First-principles data

Compound & Space group & System & Functional & Remark & Result \\
\hline
K$_{3}$NaP$_{2}$O$_{6}$F$_{2}$ & P-3m1 & holes & r2SCAN + SOC & - & Seebeck coefficient at 900 K and a carrier concentration of 1e+18 cm⁻³ 781 μV K⁻¹; Seebeck coefficient at 900 K and a carrier concentration of 1e+19 cm⁻³ 583 μV K⁻¹; Seebeck coefficient at 900 K and a carrier concentration of 1e+20 cm⁻³ 385 μV K⁻¹; Seebeck coefficient at 900 K and a carrier concentration of 1e+21 cm⁻³ 188 μV K⁻¹ \\
cobalt diarsenide & Pnnm & holes & HSE06 + SOC & - & Seebeck coefficient at 300 K and a carrier concentration of 1e+18 cm⁻³ -2 μV K⁻¹; Seebeck coefficient at 300 K and a carrier concentration of 1e+19 cm⁻³ -2 μV K⁻¹; Seebeck coefficient at 300 K and a carrier concentration of 1e+20 cm⁻³ -2 μV K⁻¹; Seebeck coefficient at 300 K and a carrier concentration of 1e+21 cm⁻³ 1 μV K⁻¹ \\
Sr$_{2}$PbF$_{6}$ & Immm & - & r2SCAN & - & rms atomic displacement of strontium per Cartesian direction at 0 K 0.040 Å; rms atomic displacement of lead per Cartesian direction at 0 K 0.034 Å; rms atomic displacement of fluorine per Cartesian direction at 0 K 0.066 Å \\
tripotassium hydrogen diselenate & C2/c & holes & HSE06 + SOC & - & Seebeck coefficient at 900 K and a carrier concentration of 1e+18 cm⁻³ 820 μV K⁻¹; Seebeck coefficient at 900 K and a carrier concentration of 1e+19 cm⁻³ 621 μV K⁻¹; Seebeck coefficient at 900 K and a carrier concentration of 1e+20 cm⁻³ 423 μV K⁻¹; Seebeck coefficient at 900 K and a carrier concentration of 1e+21 cm⁻³ 227 μV K⁻¹ \\
ZnIn2SeS3 & P1 & at 300 K & r2SCAN+rVV10 & - & 50% thermal conductivity accumulation frequency at 100 nm grain size 45 1/cm; 90% thermal conductivity accumulation frequency at 100 nm grain size 83 1/cm \\
PtP2O6 & Pmna & holes & HSE06 + SOC & The holes are so heavy that they may hop rather than move in bands, which the calculation assumes & Seebeck coefficient at 600 K and a carrier concentration of 1e+18 cm⁻³ 804 μV K⁻¹; Seebeck coefficient at 600 K and a carrier concentration of 1e+19 cm⁻³ 606 μV K⁻¹; Seebeck coefficient at 600 K and a carrier concentration of 1e+20 cm⁻³ 407 μV K⁻¹; Seebeck coefficient at 600 K and a carrier concentration of 1e+21 cm⁻³ 208 μV K⁻¹ \\
CuSn$_{2}$As$_{3}$ & Cc & CB electrons & r2SCAN + SOC & The undoped crystal's own electrons and holes change the coefficient by 10 μV/K or more up to 10¹⁹ per cm³ at 300 K, up to 10²⁰ at 600 K and up to 10²⁰ at 900 K, and the second set's often at heavier doping and lower temperature too. Those values hang on the overlap, and on giving electrons and holes the same relaxation time. r2SCAN can close a real gap & Seebeck coefficient at 600 K and a carrier concentration of 1e+18 cm⁻³ -70 μV K⁻¹; Seebeck coefficient at 600 K and a carrier concentration of 1e+19 cm⁻³ -90 μV K⁻¹; Seebeck coefficient at 600 K and a carrier concentration of 1e+20 cm⁻³ -137 μV K⁻¹; Seebeck coefficient at 600 K and a carrier concentration of 1e+21 cm⁻³ -48 μV K⁻¹ \\
BiGa$_{3}$(BO$_{3}$)$_{4}$ & R32 & - & r2SCAN & - & maximum Pockels coefficient r$_{max}$ 1.37 pm/V; (n³r)_max 10.3 pm/V; maximum electro-optic figure of merit n³r/ε (ε along the field) 0.84 pm/V \\
1T-zirconium ditelluride & - & 300 K & r2SCAN+rVV10 & - & median v$_{g}$ (heat carriers, highest-κ direction) 1.5 km s⁻¹; median relaxation time of heat-carrying phonons along the highest-κ direction 18 ps \\
CsHg(NO$_{3}$)Cl$_{2}$ & P6$_{3}$/mmc & - & r2SCAN & without LO-TO splitting & maximum zone-center phonon frequency (no LO-TO splitting) 1350 1/cm \\
Cd$_{4}$BeTe$_{5}$ & I-4 & - & r2SCAN+rVV10 & - & average second-order on-site IFC of Cd atoms 78 N/m; average second-order on-site IFC of Be atoms 89 N/m; average second-order on-site IFC of Te atoms 112 N/m \\
Ga$_{4}$BiAs$_{3}$ & Amm2 & - & r2SCAN+rVV10 & - & Fermi-level DOS including spin-orbit effects 0.012 per eV per atom \\
Ba$_{2}$Sr$_{2}$As$_{2}$O & I4/mmm & - & r2SCAN+rVV10 & - & rms atomic displacement of barium per Cartesian direction at 298 K 0.115 Å; rms atomic displacement of strontium per Cartesian direction at 298 K 0.103 Å; rms atomic displacement of arsenic per Cartesian direction at 298 K 0.100 Å; rms atomic displacement of oxygen per Cartesian direction at 298 K 0.113 Å \\
SrCaN$_{2}$ & C2/m & - & r2SCAN & - & energy above the hull (EAH) 5 meV per atom; cohesive energy (E$_{coh}$) 4.15 eV atom⁻¹; mass density 3.25 g/cm3 \\
bismuth diselenide & C2/m & holes & r2SCAN + SOC & The undoped crystal's own electrons and holes change the coefficient by 10 μV/K or more up to 10¹⁸ per cm³ at 600 K and up to 10¹⁹ at 900 K, and the second set's often at heavier doping and lower temperature too. Those values hang on the gap, and on giving electrons and holes the same relaxation time. r2SCAN usually makes a gap too narrow. HSE06 gives these bands a gap of 0.99 eV & Seebeck coefficient at 900 K and a carrier concentration of 1e+18 cm⁻³ 22 μV K⁻¹; Seebeck coefficient at 900 K and a carrier concentration of 1e+19 cm⁻³ 492 μV K⁻¹; Seebeck coefficient at 900 K and a carrier concentration of 1e+20 cm⁻³ 364 μV K⁻¹; Seebeck coefficient at 900 K and a carrier concentration of 1e+21 cm⁻³ 184 μV K⁻¹ \\
Ca$_{3}$Rh$_{2}$Ga$_{3}$ & Pnma & - & PBEsol & - & ρ(300 K) 130.0 μΩ-cm \\
Ba$_{3}$OSe$_{2}$ & C2/c & - & r2SCAN+rVV10 & without LO-TO splitting & maximum zone-center phonon frequency (no LO-TO splitting) 386 1/cm \\
YCu$_{2}$ScO$_{2}$Se$_{2}$ & P4mm & - & r2SCAN & - & powder d$_{eff}$ 25.6 pm/V; largest second-harmonic generation d coefficient for all-parallel polarisations 30.2 pm/V; Miller δ 0.080 pm/V \\
MgInGaTe$_{4}$ & I-4 & holes & HSE06 + SOC & - & Seebeck coefficient at 600 K and a carrier concentration of 1e+18 cm⁻³ 581 μV K⁻¹; Seebeck coefficient at 600 K and a carrier concentration of 1e+19 cm⁻³ 384 μV K⁻¹; Seebeck coefficient at 600 K and a carrier concentration of 1e+20 cm⁻³ 197 μV K⁻¹; Seebeck coefficient at 600 K and a carrier concentration of 1e+21 cm⁻³ 70 μV K⁻¹ \\
SrAg$_{2}$SnSe$_{4}$ & I222 & CB electrons & r2SCAN + SOC & The undoped crystal's own electrons and holes change the coefficient by 10 μV/K or more up to 10¹⁹ per cm³ at 600 K and up to 10¹⁹ at 900 K, and the second set's often at heavier doping and lower temperature too. Those values hang on the gap, and on giving electrons and holes the same relaxation time. r2SCAN usually makes a gap too narrow. HSE06 gives these bands a gap of 0.62 eV & Seebeck coefficient at 900 K and a carrier concentration of 1e+18 cm⁻³ -7 μV K⁻¹; Seebeck coefficient at 900 K and a carrier concentration of 1e+19 cm⁻³ -122 μV K⁻¹; Seebeck coefficient at 900 K and a carrier concentration of 1e+20 cm⁻³ -166 μV K⁻¹; Seebeck coefficient at 900 K and a carrier concentration of 1e+21 cm⁻³ -96 μV K⁻¹ \\
BaTl$_{2}$ & P6$_{3}$/mmc & - & HSE06 + SOC & - & intrinsic carrier concentration n$_{i}$ at T = 300 K 1e+20 cm^-3; intrinsic carrier concentration n$_{i}$ at T = 600 K 1.6e+20 cm^-3; intrinsic carrier concentration n$_{i}$ at T = 900 K 2.4e+20 cm^-3 \\
Mn$_{2}$Ga$_{2}$S$_{5}$ & P-3m1 & - & r2SCAN+rVV10 & - & dω/dP of the highest-frequency phonon 5.0 cm-1/GPa; Grüneisen parameter of the highest-frequency mode 0.49; minimum mode Grüneisen parameter for frequencies at or above 50 cm-1 -0.9; bulk modulus (K) 44 GPa \\
YFeF$_{6}$ & Fm-3m & - & r2SCAN+U & - & nearest-neighbour Fe–F distance 1.94 Å; nearest-neighbour Y–F distance 2.17 Å \\
β-AgVO3 & Cm & - & r2SCAN & - & spontaneous polarisation 4.1 μC/cm2; upper bound on the polarization switching barrier 2.0 meV per atom; polar well depth ΔE per atom (upper bound) 1.6 meV per atom; intrinsic coercive field E$_{c}$ (upper bound) 17.2 MV/cm; excess energy of the non-polar reference phase over the polar crystal 1.6 meV per atom \\